* Lu5Ir2 [C2/c], (311) surface: r2SCAN work function Φ 2.9 eV
* ZrCu2P2 [P-3m1], (01-12) surface plane: r²SCAN+rVV10 work function Φ 4.4 eV
* LaS [P63/mmc], (10-10) surface: r2SCAN work function Φ 3.1 eV [observed: LaS (phase not stated): work function = 3.73 eV (1500 K, thermionic emission)]
* TlTe [Fm-3m], (311) surface: PBE work function Φ 5.1 eV